We ran LAK on r2SCAN geometries on an O atom (bonded to 1 Ga and 2 Zn; 3.22 Å from the defect) at an O vacancy holding one H (charge +1; as H on metal; the missing O was bonded to 1 Ga and 3 Zn; nearest metals Zn at 1.8 Å, Zn at 1.8 Å, Zn at 2.7 Å, Zn at 2.9 Å and Ga at 2.9 Å) in amorphous 1:3:6 indium-gallium-zinc oxide (remark: such values missed their lab check; a learned potential made the glass; includes a lasting rearrangement of the glass) and found that its quadrupole coupling C_Q of ¹⁷O is 4.03 MHz. We ran GGA-PBEsol on vacancies created by randomly removing Sc atoms in AlSc2 (space group P63/mmc) (5.9 per 100 lattice sites, or 9% of the Sc sites) (remark: many defects may have changed form on relaxing) and found that its typical distance from Al to the nearest Al is 3.70 Å, its typical distance from Al to the nearest Sc is 2.79 Å and its typical distance from Sc to the nearest Sc is 3.05 Å. We ran B3LYP-D4/C-PCM on the aqueous wet-etch step in which HF breaks the Si-Cl bond of Si(SiH3)3-Cl (a cluster model for silicon previously etched with a halogen) (3 further explicit waters, etchant at 1 mol/L, associative path) (remark: this method missed its lab check; a lower path may exist) and found that its Gibbs energy rise at 25 °C (between the two points that set ωB97M-V's barrier) is 36.8 kJ/mol. When the band of the bend of CH bonded to two C and Ru (mixed with the C-C stretch of CH bonded to two C and Ru; the 2nd highest in wavenumber of 7 such; 2 modes per cell) at the reacting site after the step C5H5* → C5H4* + H* (earlier: Cp is adsorbed alone) on adsorbate-free Ru(0001) (1.0 nm² cell) is calculated with r2SCAN+rVV10 (remark: the product may have lower forms), the share of the named motion in the band is 61 %. When the reaction Sc(MeCp)* → Sc* + (MeCp)* on Sc/Si-terminated ScSi(010) (axes c < a < b) is calculated with harmonic transition-state theory on RPBE//rev-vdW-DF2 (remark: the saddle has no imaginary mode on a rigid slab; DFT didn't follow the whole path), the log10 of the forward rate constant in s⁻¹ (200 °C) is -3.0, the log10 of the forward rate constant in s⁻¹ (300 °C) is -0.4, the log10 of the forward rate constant in s⁻¹ (400 °C) is 1.4 and the log10 of the backward rate constant in s⁻¹ (300 °C, per site at unit coverages) is 7.7. When the reaction Si-H + H2 → Si-H + H2 of one molecule with one Si-H bond in amorphous SiCN:H dielectric whose H atomic fraction is 21% (represented by Si46N32C26H28) (at one 1.46 Å bond picked as typical, with the attacked Si bonded to 1 H and 3 N, and the leaving H to 1 Si) is calculated with transition-state theory on r2SCAN+rVV10 (remark: not checked against measurements; the glass is a bond-switching model; other bonds change too; no tunnelling or back reaction), the log10 of the prefactor in s⁻¹ (including the zero-point term, 25 °C) is 12.3, the log10 of the prefactor in s⁻¹ (including the zero-point term, 400 °C) is 12.0 and the log10 of the prefactor in s⁻¹ (including the zero-point term, 900 °C) is 11.8. When Si-Si cleavage by OH⁻(aq) in silicon modeled as the SiH3-SiH3 cluster (no further explicit waters, etchant at 1 mol/L, associative path) is calculated with ωB97M-V/SMD//B3LYP-D4 (remark: this method missed its lab check; the vibrations don't confirm a saddle; with so few waters the separated reactants lie too high, so the etchant seems too reactive), the Gibbs energy of the first transition state relative to the separated reactants (Si-O forms, 25 °C) is 27.8 kJ/mol. When an O atom (bonded to H and C, and to Ti of the surface) of intact adsorbed EtOH on surface-hydroxylated anatase TiO2(001) (4.7 OH_t/nm²) (coverage 0.78 per nm²) is calculated with PBEsol ΔSCF on r2SCAN+rVV10 geometries (remark: the real surface's full reconstruction is left out), the core-level O 1s binding energy (from the vacuum level of the adsorbate-free surface, calibrated to one measured line) is 539.17 eV and the core-level O 1s binding-energy shift (relative to the substrate's own line) is 3.49 eV. When Ba-doped rock-salt SrO (4 Ba replacing Sr in 16 formula units) (one quasi-random cell, stress-free, space group P1, pseudocubic axes a ≤ b ≤ c) is calculated with r2SCAN+rVV10 (remark: this method missed its lab check), the soft-mode frequency along a is 145 cm-1, the soft-mode frequency along b is 158 cm-1, the soft-mode frequency along c is 158 cm-1, the soft-mode share of the ionic permittivity along a is 0.40, the soft-mode share of the ionic permittivity along b is 0.29 and the soft-mode share of the ionic permittivity along c is 0.12. We ran PBEsol on HSE06+D3(BJ) geometries on a Se vacancy with added 2 F (charge 0; 1.3 Å into the monolayer WSe2 from the interface; nearest its centre are F at 1.0 Å, F at 1.4 Å and W at 2.6 Å) in a stack of amorphous HfO2/monolayer WSe2 stack (remark: atoms' shifts narrowly missed their lab check; one small model of the interface) and found that its initial-state Hf 4f binding-energy shift caused by the defect (one atom 5.3 Å from the defect's centre) is -0.22 eV. When a surface O atom (bonded to H and Zr, and to Si of the adsorbate; 0.9 Å above the adsorbate-free surface's top heavy atom) beside intact adsorbed Si(nPr)Cl3 on hydroxylated monoclinic ZrO2(-111) surface (4.5 bridging OH/nm²) (coverage 0.75 per nm²) is calculated with r2SCAN+rVV10 (remark: partly dissociated, with a bond stretched by over 18%; at best metastable, as a reacted form is lower; a bond of the surface opens), the bond length O-H is 0.96 Å, the bond length O-Zr is 2.19 Å and the bond length O-Si (to the adsorbate) is 1.79 Å. When the reaction La-O-H* + Zr(NMe2)4 → La-O-Zr(NMe2)3* + HNMe2 (next cycle's ligand exchange; following O-H* + LaCp3 → O-La(C5H5)2* + CpH and then O-La(C5H5)2* + H2O → O-La(C5H5)(OH)* + CpH and then O-La(C5H5)(OH)* + H2O → O-La(OH)2* + CpH; the grafted La is bonded to two O and two OH of the surface) on α-cristobalite SiO2(101) slab with 4.9 single Si–OH groups per square nanometer of surface (1.63 nm² cell) is calculated with HSE06-D3(BJ)//r2SCAN+rVV10 (remark: not checked against measurements; includes a rearrangement of the surface; other bonds change too; the starting surface has a lower form), the adsorption energy before reaction (negative if bound) is -2.62 eV.